Simulation summary

In3NP2 (#119), gallium incorporated on the indium sublattice (Ga_In) (next to 2 N and 2 P), site fraction 1/15
functional: HISS
theoretical widest gap near the Fermi level: 0.772 eV
theoretical gap between filled and empty levels: 0.772 eV

Mg2AgInSe4 (#8), (010) slab, 6.4 Å thick film
functional: r2SCAN+rVV10
ionization energy: 5.38 eV

Mn3Ni2 (#123)
functional: DFT-r2SCAN
energy of formation: -0.20 eV/atom

FeIr2Rh, slab model of the (100) surface, thickness ≈ 8 Å, indexed as {110} in the underlying tetragonal cell
functional: DFT-r2SCAN
net moment: 0.96 μB/atom

Ba2Au6Ge3 (#189), (10-10) slab, 13.6 Å thick film
functional: DFT-r2SCAN
mean distance to the nearest neighbour: 2.688 Å
distance between the film's outermost nuclei: 11.59 Å
shortest distance between two atoms: 2.510 Å

Zr3TiS8 (#166), nanosheet, 2 layers thick
functional: HSE06+D3
mean distance to the nearest neighbour: 2.484 Å
height between the outermost atoms: 9.025 Å
mean spacing of the layers: 6.102 Å

In4Ga2P3As3 (#115), neutral indium on the arsenic site (In_As) (next to 4 Ga), 24-atom host supercell
functional: DFT (LDA)
remark: doubtful
net spin moment of the cell: 0.086 μB

In2Sb2SeTe5 (#8), neutral tellurium on the indium site (Te_In) (6-fold site), supercell size: 30 atoms, reference: pure elements
functional: r2SCAN+D3(BJ)
defect formation energy: 1.44 eV